Compound	Space group	Case	Theory	Density of states effective mass of holes m_dh from HSE06 neglecting spin-orbit interaction [m_e]
orthorhombic Al2InAs3	No. 36	carriers: holes	HSE06 without spin-orbit coupling, at 300 K	1.09
monoclinic AlGaZn4As2Se4	No. 3	carriers: holes	HSE06 without spin-orbit coupling, at 300 K	1.01
chalcopyrite CuGaS2	I-42d	carriers: holes	HSE06 without spin-orbit coupling, at 300 K	0.84